DFT results

- alpha-gallium(III) nitride, copper-on-gallium substitution, charge +1, spin 3/2, about C3v symmetry, nucleus: Ga with 4 N at 1.94 to 1.95 Å, 5.51 Å from the atom with the most spin, mean of 3 alike: r²SCAN on HSE06 geometries ⁶⁹Ga quadrupole coupling constant -1.38 MHz, Voronoi atomic spin population ρ -0.001 electrons